Simulation summary

According to optB88-vdW on rev-vdW-DF2 geometries, an ordered monolayer of the phosphonic acid C2H7O3P (R-PO(OH)2 → RPO3H* + ½ H2, R = ethyl) on bare Co(0001) (3.81 molecules per nm², 1 per cell) (remark: not checked against measurements; noisy by about 0.05 eV) has a φ (uncoated substrate) of 5.23 eV.
According to optB88-vdW on rev-vdW-DF2 geometries, an ordered monolayer of the phosphonic acid C6H7O3P (R-PO(OH)2 → RPO3* + H2, R = phenyl) on clean TiN(100) surface (2-molecule cell, 4.48 molecules/nm²) (remark: not checked against measurements; noisy by about 0.05 eV) has a φ (uncoated substrate) of 3.19 eV.